We ran r²SCAN on Sc3NiSn2 (Pnma, orthorhombic) and found that its net magnetic moment is 0.11 μB per atom.
When PaCuPO (P4/nmm) is calculated with r²SCAN, the net magnetic moment is 0.22 μB per atom.